{"formula": "Fe4Pt3Ag2", "sg": "C2/m", "xc": "EAM (force field)", "remark": "without LO-TO splitting", "highest Γ-point phonon frequency [cm-1]": 239}
{"formula": "CsCl-type uranium monoantimonide", "xc": "DFT-r2SCAN", "remark": "doubtful; without LO-TO splitting", "highest Γ-point phonon frequency [cm-1]": 107}
{"formula": "InAl2C", "sg": "P63/mmc", "xc": "MACE-MPA-0 (machine-learned potential)", "remark": "without LO-TO splitting", "highest Γ-point phonon frequency [cm-1]": 454}
{"formula": "Sr4Zr3O10", "sg": "I4/mmm", "xc": "SevenNet-l3i5+D3(BJ) (machine-learned potential)", "remark": "without LO-TO splitting", "highest Γ-point phonon frequency [cm-1]": 747}